Simulation summary

We ran SCAN on Na3As-type Na3P and found that its directionally averaged hole effective mass (harmonic mean) is 0.442 mₑ. We ran DFT (PBEsol) on LiPbSeI (space group No. 160) and found that its directionally averaged hole effective mass (harmonic mean) is 0.680 mₑ, its Hill shear modulus is 15.38 GPa, its Hill Young's modulus EH is 39.47 GPa, its elastic modulus C11 is 50.54 GPa and its elastic modulus C12 is 20.79 GPa. We ran DFT (PBEsol) on CsNa2SbO4 (space group No. 121) (remark: doubtful) and found that its directionally averaged hole effective mass (harmonic mean) is 1.723 mₑ. When Cu2GaBTeSe3 (space group P1) is calculated with DFT (PBEsol), the directionally averaged hole effective mass (harmonic mean) is 0.226 mₑ, the Hill shear modulus is 36.64 GPa, the Hill Young's modulus EH is 94.99 GPa, the highest Γ-point phonon frequency of the simulation cell is 542.6 cm⁻¹, the Cu2GaBSe4–Cu2GaBTe4 mixing energy (I-4 endmembers as reference) is 14.62 meV/atom and the isotropic Poisson ratio (VRH) is 0.296. When SrAg2SiS3Se (space group No. 1) is calculated with TASK, the directionally averaged hole effective mass (harmonic mean) is 0.403 mₑ. When Ga2AlAsS3 (space group No. 8) is calculated with DFT (r2SCAN), the directionally averaged hole effective mass (harmonic mean) is 0.556 mₑ and the highest Γ-point phonon frequency of the simulation cell is 503.0 cm⁻¹. We ran DFT (PBEsol) on Al2GaB2P5 (space group Cm) (remark: doubtful: the gap is so narrow that the bands may be inverted) and found that its directionally averaged hole effective mass (harmonic mean) is 0.426 mₑ. When BaSrMg2SeS3 (space group No. 25) is calculated with DFT (LDA), the directionally averaged hole effective mass (harmonic mean) is 0.498 mₑ and the Ba2Mg2SeS3–Sr2Mg2SeS3 mixing energy (Pmm2 endmembers as reference) is 11.54 meV/atom. We ran DFT (PBEsol) on CsBeAs (space group No. 187) and found that its directionally averaged hole effective mass (harmonic mean) is 0.378 mₑ, its Hill shear modulus is 28.09 GPa, its Hill Young's modulus EH is 68.17 GPa, its elastic modulus C11 is 101.2 GPa and its elastic modulus C12 is 26.54 GPa. When RbTlI2O6 (space group No. 6) is calculated with r²SCAN+rVV10, the directionally averaged hole effective mass (harmonic mean) is 0.841 mₑ. When Mg2Hg2ZnS5 (space group No. 8) is calculated with hybrid DFT (HSE06), the directionally averaged hole effective mass (harmonic mean) is 0.498 mₑ, the Hill shear modulus is 21.53 GPa, the Hill Young's modulus EH is 57.85 GPa, the isotropic Poisson ratio (VRH) is 0.344, the longitudinal wave velocity of the polycrystalline aggregate is 4.333 km s⁻¹ and the S-wave velocity of the polycrystalline material is 2.115 km s⁻¹. When SrZnSi2N4 (space group I-4) is calculated with DFT (r2SCAN), the directionally averaged hole effective mass (harmonic mean) is 1.700 mₑ. When BaNb2O6 (space group No. 55) is calculated with DFT (r2SCAN) (remark: doubtful), the directionally averaged hole effective mass (harmonic mean) is 1.882 mₑ. We ran r²SCAN+D3(BJ)-ATM on CaAuO2 (space group No. 12) and found that its directionally averaged hole effective mass (harmonic mean) is 0.624 mₑ. We ran vdW-DF2 on PbSn4S5 (space group R-3m) (remark: doubtful: the gap is so narrow that the bands may be inverted) and found that its directionally averaged hole effective mass (harmonic mean) is 0.109 mₑ. When Mg2AgInS4 (space group No. 8) is calculated with DFT (r2SCAN) (remark: doubtful), the directionally averaged hole effective mass (harmonic mean) is 0.941 mₑ. When Li2PbI4 (space group C2/m) is calculated with DFT (PBEsol), the directionally averaged hole effective mass (harmonic mean) is 0.618 mₑ. We ran EV93 on CsKPdC2 (space group No. 156) (remark: doubtful) and found that its directionally averaged hole effective mass (harmonic mean) is 0.715 mₑ. We ran DFT (r2SCAN) on Cu2ScInS3Te (space group No. 1) and found that its directionally averaged hole effective mass (harmonic mean) is 0.538 mₑ and its highest Γ-point phonon frequency of the simulation cell is 355.3 cm⁻¹. When ZnIn3SbTe4 (space group No. 1) is calculated with DFT (r2SCAN), the directionally averaged hole effective mass (harmonic mean) is 0.243 mₑ. When In2SiGeO7 (space group No. 74) is calculated with DFT (PBEsol) (remark: doubtful), the directionally averaged hole effective mass (harmonic mean) is 4.448 mₑ. We ran mTASK on OsRuFe2P8 (space group C2/m) (remark: doubtful) and found that its directionally averaged hole effective mass (harmonic mean) is 0.372 mₑ. When KNaCa2Cl2Br4 (space group Amm2) is calculated with DFT (LDA), the directionally averaged hole effective mass (harmonic mean) is 1.177 mₑ and the KCaClBr2–NaCaClBr2 mixing energy (Cmcm endmembers as reference) is 1.792 meV/atom. When SrPbTeO6 (space group P312) is calculated with rev-vdW-DF2, the directionally averaged hole effective mass (harmonic mean) is 4.363 mₑ.